First-principles data

crystal, system, functional, remark, result
wurtzite AlN:B with 16.7% cation substitution and B columns running along the c axis, "Al40B8N48 cell relaxed to zero stress, spatially uniform P reversal passing through the layered hexagonal configuration", r²SCAN, not checked against measurements, "transition-state energy for polarization switching, relative to the initial polar state 397.3 meV per formula unit; energy of the switched state relative to the initial state, with the dopant sites unchanged 0.0 meV per formula unit"
"wz-AlN:Mg,Ta with 16.7% Mg and 8.33% Ta as percentages of all cation sites", "(0001) film, in-plane biaxial strain -1%, a single quasi-random Al36Mg8Ta4N48 configuration, best (lowest) unconstrained path found for reversing P in 48 f.u.", r²SCAN, not checked against measurements, "transition-state energy for polarization switching, relative to the initial polar state 82.3 meV per formula unit"
wurtzite Al0.75Sc0.25N:Zn (6.25% of cation sites) with compensating N vacancies (2.08% of N sites), "zero stress, single Al33Sc12Zn3N47 SQS, lowest-energy unconstrained switching path found, 48 f.u. reversed", HSE06 on r2SCAN+rVV10 geometries, not checked against measurements, "transition-state energy for polarization switching, relative to the initial polar state 71.9 meV per formula unit"
polar orthorhombic (Pca21) Hf0.5Zr0.5O2 with Lu on 6.25% of the cation sites and Ta on 6.25% of the cation sites, "stress-free, one quasi-random Hf14Zr14Lu2Ta2O64 cell, uniform polarization reversal with the polar and spacer layers swapping roles", GGA-PBEsol, not checked against measurements; another path to the same state is lower, "transition-state energy for polarization switching, relative to the initial polar state 87.8 meV per formula unit"
lanthanum-doped wurtzite Al0.67Sc0.33N (16.7% of cation sites), "(0001) film, in-plane biaxial strain +2%, a single quasi-random Al24Sc16La8N48 configuration, best (lowest) unconstrained path found for reversing P in 48 f.u.", GGA-PBEsol, not checked against measurements, "transition-state energy for polarization switching, relative to the initial polar state 24.9 meV per formula unit"
"Hf0.5Zr0.5O2:(La,Ta) in the polar Pca2₁ phase, on 6.25% and 6.25% of cation sites respectively", "zero stress, single Hf14Zr14La2Ta2O64 SQS, lowest-energy unconstrained switching path found, 32 f.u. reversed", GGA-PBEsol, not checked against measurements, "transition-state energy for polarization switching, relative to the initial polar state 32.7 meV per formula unit"
polar orthorhombic (Pca21) ZrO2 with Ce on 25% of the cation sites, "zero stress, one Zr24Ce8O64 SQS supercell, coherent switching path through the t-phase", GGA-PBEsol, not checked against measurements; the polar phase is strongly distorted, "transition-state energy for polarization switching, relative to the initial polar state 1.2 meV per formula unit; energy of the switched state relative to the initial state, with the dopant sites unchanged -3.3 meV per formula unit; spontaneous polarization Ps (half the switched charge along c) 34.2 μC/cm²"
polar orthorhombic (Pca21) Hf0.5Zr0.5O2 with Ti on 6.25% of the cation sites, "(001) film, in-plane biaxial strain +2%, a single quasi-random Hf15Zr15Ti2O64 configuration, best (lowest) unconstrained path found for reversing P in 32 f.u.", r²SCAN, not checked against measurements; the path passes a structure below both polar states; its saddle is one of uniform reversal, "transition-state energy for polarization switching, relative to the initial polar state 1.3 meV per formula unit"